Computed values

[RPBE//r2SCAN+rVV10] fluorinated alpha-Al2O3(0001), 10.2 F/nm², reaction Al(CH3)* + F* + Al(CH3)3(g) → Al(CH3)2* + AlF(CH3)2(g) at a top Al atom (originally bonded to 3 F and 3 O), rebuilt surface geometry, in-plane cell area 1.37 nm² (remark: not checked against measurements; a state may be metastable; the starting site has a lower form; the surface has many rebuilt forms, and lower ones may exist): reaction energy for uptake of the ligand = 1.12 eV
[r2SCAN+rVV10] amorphous AlF3, reaction Al(C2H5)* + F* + Zn(C2H5)2(g) → Al(C2H5)2* + ZnF(C2H5)(g) at a top Al atom (originally bonded to 5 F), 1.39 nm² cell (remark: not checked against measurements; a state may be metastable; one site of one small amorphous model): reaction energy for uptake of the ligand = 1.88 eV